Calculated properties

Crystal & Space group & Case & Functional & Remark & Result & experiment \\
\hline
CsPt3In2Ga2 & P4mm & - & r2SCAN+rVV10 & - & density 9.56 g/cm³; energy above competing phases 163 meV/atom; cohesive energy 4.22 eV/atom; states at Fermi level 0.42 per eV per atom & - \\
BrI$_{2}$LiSc$_{2}$ & I4/mmm & - & r2SCAN+rVV10 & - & formation energy -1.1 eV/atom & - \\
Bi$_{2}$Ge$_{3}$Se$_{6}$ & C2/m & metal: Li, role: anode & r2SCAN+D4 & - & mean voltage with Li down to 0.05 V 1.10 V; capacity for Li down to 0.05 V 706 mAh/g; change of volume with Li down to 0.05 V 138 % & - \\
MgCd2ZnTe4 & I-42m & neutral Te vacancy & r2SCAN+rVV10 & - & change of the net moment by a vacancy 0.00 μB & - \\
Bi$_{6}$O$_{17}$Ti$_{4}$ & P1 & - & DFT (r2SCAN) & - & magnetic moment 0.0 μB/atom & - \\
Cs2PtTe2 & C2/m & (110) surface & r2SCAN+rVV10 & - & ionization potential 3.0 eV & - \\
Hf$_{3}$Li$_{8}$N$_{8}$Ti & P$\bar{1}$ & - & hybrid DFT (HSE06) & - & theoretical band gap with spin-orbit coupling 2.65 eV & - \\
S$_{17}$Se$_{6}$Zn$_{24}$ & Pm & - & DFT (r2SCAN) & - & shear modulus 33 GPa; Young's modulus 85 GPa & - \\
LaNiO3 & P21/m & - & DFT (r2SCAN) & - & density 6.93 g/cm³; energy above competing phases 200 meV/atom; cohesive energy 5.71 eV/atom & LaNiO3 (perovskite, R-3c): density 7.212 g/cm³ (from unit-cell volume) \\
CuMnO$_{4}$P & Cmcm & - & r2SCAN+U & - & volume 11 Å³/atom & - \\
CsTe$_{2}$Y & R$\bar{3}$m & - & r2SCAN+rVV10 & - & bulk modulus 31 GPa & - \\
LiBaP & P63/mmc & - & the study of doping limits (r2SCAN, against HSE06's band edges) & - & p-type doping limit above the valence-band top -0.17 eV; n-type doping limit below the conduction-band bottom -0.23 eV & - \\
CsMoO$_{7}$Re & Cc & (001) surface plane & r2SCAN+U+rVV10 & perhaps lowered by a distortion & surface energy 0.7 J/m2 & - \\
CoKO$_{7}$P$_{2}$ & P2$_{1}$/c & - & r2SCAN+U & - & magnetic moment 0.0 μB/atom & - \\
Bi$_{18}$KLa$_{4}$Ti$_{12}$ & Fmm2 & - & r2SCAN+rVV10 & - & formation energy -0.5 eV/atom & - \\
GeHfSi$_{7}$Ti$_{3}$ & P$\bar{1}$ & - & DFT (r2SCAN) & - & density 5.56 g/cm³; energy above competing phases 71 meV/atom; cohesive energy 5.23 eV/atom; states at Fermi level 0.35 per eV per atom & - \\
As$_{2}$Mn$_{23}$O$_{50}$ & R$\bar{3}$ & - & r2SCAN+U+rVV10 & - & magnetic moment 0.9 μB/atom & - \\
Hf5TiC6 & C2/m & (131) surface & DFT (r2SCAN) & - & surface energy 1.8 J/m2 & - \\
CaYGaGeO6 & Pm & (021) surface & DFT (r2SCAN) & - & surface energy 1.4 J/m2 & - \\
MnN & Cm & - & DFT (r2SCAN) & - & largest atomic moment 3.33 μB; magnetisation 0.09 T; size of the spin polarisation at Fermi level 6 %; lead of parallel spins over the best other order -127 meV per magnetic atom & MnN (θ, tetragonally distorted rocksalt, I4/mmm): ordered moment 3.3 μB (for Mn, 298 K, neutron powder diffraction) \\
gasparite-(La) (AsLaO$_{4}$) & - & - & hybrid DFT (HSE06) & - & theoretical band gap 6.3 eV & - \\
O$_{6}$RuTiZn & Cmmm & - & DFT (r2SCAN) & - & formation energy -1.8 eV/atom & - \\
O$_{3}$PTl & P2$_{1}$/c & (100) surface plane & DFT (r2SCAN) & - & ionization potential 6.8 eV & - \\
BiTa5N4 & P-6m2 & - & DFT (r2SCAN) & - & density 14.54 g/cm³; energy above competing phases 354 meV/atom; cohesive energy 6.89 eV/atom; states at Fermi level 0.33 per eV per atom & - \\